| Crystal | Space group | Case | Method | Remark | Surface energy per unit area [J/m2] |
|---|---|---|---|---|---|
| ordered Ga₀.₅Al₁.₅O₃ | P1̄, triclinic | (001)-oriented surface | r2SCAN | - | 0.82 |
| MnP-type PtSi | - | (111)-oriented surface | r2SCAN | - | 1.36 |
| lanthanum magnesium nickel boride LaMgNi₈B₂ | P6/mmm, hexagonal | (0001)-oriented surface, no spin | r2SCAN | - | 1.98 |
| ZrHg | P4/mmm | (101) surface | r2SCAN+rVV10 | - | 1.61 |
| intermetallic Fe₃Ni | Cmmm, orthorhombic | (100)-oriented surface | r2SCAN | - | 2.44 |
| SrZnAsF | P4/nmm | (102) surface | r2SCAN | - | 0.55 |
| MgHfS₃O₁₂ | R3c, rhombohedral | (011̄2)-oriented surface | r2SCAN | may be polar | 0.70 |
| ordered NiSn₀.₇₅Si₀.₂₅ | P2₁/m, monoclinic | (001)-oriented surface, no spin | r2SCAN | - | 0.83 |
| spinel Al₂MgS₄ | - | (110)-oriented surface | r2SCAN | may be polar | 0.79 |
| ordered Hg₀.₅Cd₀.₅S | P3m1, trigonal | (011̄3)-oriented surface | r2SCAN+rVV10 | may be polar | 0.57 |
| niobium platinum telluride Nb₂PtTe₆ | P3̄1m, trigonal | (101̄2)-oriented surface | r2SCAN+rVV10 | perhaps lowered by a distortion | 0.25 |
| silver mercury fluoride AgHgF₄ | I4/mcm, tetragonal | (213)-oriented surface | r2SCAN | may be polar | 0.51 |
| Li4MgHg | P21/m | (100) surface | r2SCAN | - | 0.65 |
| Pd4AlSb | Pnma | (102) surface | r2SCAN | - | 1.27 |
| intermetallic Zr₂MnFe₃ | R3̄m, rhombohedral | (101̄1)-oriented surface | r2SCAN | - | 2.27 |
| Tb₂CBr₂ | R3̄m, rhombohedral | (0001)-oriented surface | r2SCAN+D4 | - | 0.09 |